compound  symmetry  functional  result
AlBaInPd2  P4/nmm  DFT-r2SCAN  ΔH_f -0.70 eV per atom
Ti6AuAs2  P-62m  DFT-r2SCAN  Im ε_inter at ħω = 3 eV 17; Im ε_inter at ħω = 5 eV 7.0
Ga4Mg4Zn3  P2/m  DFT-r2SCAN  interstitial electron count per f.u. 0.17
Cs3F6Tb  Fm-3m  DFT-r2SCAN  average net Bader charge per Cs atom 0.92 e; average net Bader charge per Tb atom 2.33 e; average net Bader charge per F atom -0.85 e
I4Ra4Rh  C2/m  r2SCAN+rVV10  Drude plasma energy ħΩ_p 1.51 eV; square root of the mean-square Fermi velocity 3.92 ×10⁵ m/s; ρλ 84.8 ×10⁻¹⁶ Ω m²; minimum unscreened plasma frequency 0.19 eV; maximum plasma frequency 2.59 eV; resistivity × MFP along the best axis 28.9 ×10⁻¹⁶ Ω m²
Y5Cu  P4/mmm  DFT-r2SCAN  volume per atom 29.3 Å3/atom
LiLaSn2  Cmcm  DFT-r2SCAN  wavelength at the reflectance minimum 550 nm; R at the reflectance dip 47 %
Au7Sc2Zn12  P-3  DFT-r2SCAN  average net Bader charge per Sc atom 1.65 e; average net Bader charge per Au atom -1.10 e; average net Bader charge per Zn atom 0.37 e
Br6Cs2NpRb  P2_1/c  DFT-HSE06  calculated direct gap E_g^dir 3.83 eV
Au3V  P4/mmm  DFT-r2SCAN  V-site V_zz -0.85 ×10²¹ V/m²; EFG asymmetry parameter η at the V site 0.00; V quadrupolar coupling magnitude 1.07 MHz; highest-frequency V NQR line 0.228 MHz
Ag4BaTe3  P4/mmm  DFT-HSE06  calculated band gap 0.84 eV
Co3PdZr8  C222  DFT-r2SCAN  calculated band gap 0.00 eV